| compound | symmetry | case | theory | remark | result |
|---|---|---|---|---|---|
| TiHf₂Mg₂ (110) | I4/mmm | 8.5 Å slab | r2SCAN | - | mean distance to the nearest neighbour 2.921 Å; distance between the film's outermost nuclei 6.600 Å; shortest distance between two atoms 2.793 Å |
| AlAg₆Mg | P4/mmm | Al-site Cd, substitution level 1/4 | optPBE-vdW | - | density of states within about 0.4 eV of the Fermi level 0.288 states/eV per atom |
| Cd₃Mg₂STe₄ | Imm2 | - | PBEsol+D3(BJ) | - | calculated band gap 0.96 eV |
| AlZn₄Pt₂Si | - | (112̄0)-cut slab, ca. 10 Å thick, in the ordered crystal's own setting, outermost Pt sites occupied by Pd | SOGGA | - | work function 4.72 eV |
| Ir₆Nb₇ (101̄1) | R3̄m | 4.5 Å slab | v2-sregTM | - | work function 4.25 eV |
| LaNiSiN | P4/nmm | (100) surface, 9.5 Å film | SevenNet-l3i5 (machine-learned potential) | - | surface energy 0.99 J/m2 |
| Bi₃Ce₂Li₆As | Cm | - | PBEsol | - | net moment 0.16 μB/atom |
| Al₃MnSc₃Si₂ | P31m | - | r2SCAN+rVV10 | not the ground state | density of states within about 0.4 eV of the Fermi level 0.472 states/eV per atom; spin polarisation near the Fermi level -34.87 %; largest spin moment on one atom 2.643 μB |